{"compound": "layered LiRhO2", "space_group": "R-3m", "system": "Mg substituting for Li, 1 in 13", "method": "r2SCAN", "lattice parameter along the a axis [Å]": 3.048, "c-axis length [Å]": 14.13, "mean dopant–neighbour distance over the 6 closest atoms [Å]": 2.109, "change in average atomic volume [%]": 0.805}